Calculated properties

[HSE06] Al2O3/Al0.25Ga0.75N(0001), O atom (bonded to 3 Al at 1.83 to 2.03 Å; 1.4 Å from the defect's centre; 2.4 Å into the amorphous Al2O3 from the interface at the N face (000-1) of Al0.25Ga0.75N) at an O vacancy (charge +2; 1.7 Å into the amorphous Al2O3 from the interface at the N face (000-1) of Al0.25Ga0.75N) in a stack (remark: one small model of the interface; the glass has partly ordered; includes a wider rearrangement of the stack): net charge on O from ground-state IAO population analysis = -0.88 e
[HSE06] a-HfO2-coated a-In3GaZn2O8, O atom (bonded to 2 Hf at 1.97 to 2.04 Å and 1 Zn at 2.08 Å; 2.5 Å from the defect's centre; 1.6 Å into the amorphous HfO2 from the interface) at interstitial O (charge -2; 0.7 Å into the amorphous HfO2 from the interface) in a stack (remark: one small model of the interface; includes a wider rearrangement of the stack): net charge on O from ground-state IAO population analysis = -0.85 e
[HSE06] a-ZrO2-coated a-Al2O3, O atom (bonded to 3 Zr at 2.07 to 2.15 Å; 2.5 Å from the defect's centre; 0.6 Å into the amorphous ZrO2 from the interface) at an O vacancy (charge -2; 1.9 Å into the amorphous ZrO2 from the interface) in a stack (remark: one small model of the interface; the atoms were relaxed in a higher electronic state): net charge on O from ground-state IAO population analysis = -0.75 e
[HSE06] HfO2/SiO2 bilayer on (001) silicon, O atom (bonded to 1 Si at 1.66 Å and 2 Hf at 2.11 to 2.28 Å; 4.7 Å from the defect's centre; 0.4 Å into the amorphous SiO2 from the SiO2/HfO2 interface nearest the channel's upper face) at an O vacancy (charge 0; 0.5 Å into the amorphous SiO2 from the SiO2/HfO2 interface nearest the channel's upper face) in a stack (remark: one small model of the interface): net charge on O from ground-state IAO population analysis = -0.87 e
[HSE06] a-Al2O3-coated a-InGaZnO4, O atom (bonded to 1 N at 1.29 Å and 1 In at 2.21 Å with an angle of 122°; bonded to the added N; 4.1 Å into the amorphous InGaZnO4 from the interface) at an O vacancy with added N (charge +4; spin moment 1 μB; 3.4 Å into the amorphous InGaZnO4 from the interface) in a stack (remark: one small model of the interface; includes a wider rearrangement of the stack; an unsure alignment; atoms move off their sites; the defect has rebonded away from its first site): net charge on O from ground-state IAO population analysis = -0.40 e
[HSE06] a-HfO2-coated a-InGaZnO4, O atom (bonded to 3 Hf at 2.04 to 2.13 Å; 2.7 Å from the defect's centre; 1.7 Å into the amorphous HfO2 from the interface) at an O vacancy with added H (charge +3; 2.7 Å into the amorphous HfO2 from the interface) in a stack (remark: one small model of the interface; includes a wider rearrangement of the stack; atoms move off their sites; the passivant doesn't stay bonded at the defect): net charge on O from ground-state IAO population analysis = -0.75 e
[HSE06] SiO2 film on the Si(110) substrate, added O atom (bonded to 1 H at 0.97 Å and 1 Si at 1.60 Å with an angle of 120°; 4.8 Å into the amorphous SiO2 from the interface) at a Si dangling bond (backed by three O) with added OH (charge 0; 4.5 Å into the amorphous SiO2 from the interface) in a stack (remark: one small model of the interface): net charge on O from ground-state IAO population analysis = -0.86 e
[HSE06] Si4O5N2 on Si(001), O atom (bonded to 2 Si at 1.62 to 1.68 Å with an angle of 129°; 2.1 Å from the defect's centre; 5.3 Å into the amorphous Si4O5N2 from the other interface) at a Si dangling bond (backed by two N and one O) with added Cl (charge 0; 4.2 Å into the amorphous Si4O5N2 from the interface) in a stack (remark: one small model of the interface): net charge on O from ground-state IAO population analysis = -0.90 e
[HSE06] Al2O3 on (0001) 4H-SiC, O atom (bonded to 1 H at 0.96 Å and 2 Al at 1.82 to 1.98 Å; bonded to the added H; 3.2 Å into the amorphous Al2O3 from the interface at the Si face (0001) of 4H-SiC) at interstitial H (charge +1; 4.0 Å into the amorphous Al2O3 from the interface at the Si face (0001) of 4H-SiC) in a stack (remark: one small model of the interface): net charge on O from ground-state IAO population analysis = -0.74 e
[HSE06] a-Al2O3-coated a-InGa3Zn2O8, O atom (bonded to 1 O at 1.48 Å and 2 In at 2.07 to 2.44 Å; 2.8 Å from the defect's centre; 5.8 Å into the amorphous InGa3Zn2O8 from the other interface) at interstitial O (charge 0; 6.4 Å into the amorphous InGa3Zn2O8 from the interface) in a stack (remark: one small model of the interface; includes a wider rearrangement of the stack; atoms move off their sites): net charge on O from ground-state IAO population analysis = -0.46 e